Computed values

Compound	Symmetry	System	Functional	Result
Sr2Pd	I4/mcm	(100) surface, 7.4 Å film	HISS	work function 2.5 eV
Ti6CoS2	P-62m	(10-10) surface, 11.6 Å film	PBEsol+DMFT	largest lasting moment of a d shell in the paramagnet 0.576 μB; largest instantaneous moment of a d shell 1.728 μB; mass enhancement of the quasiparticles 1.392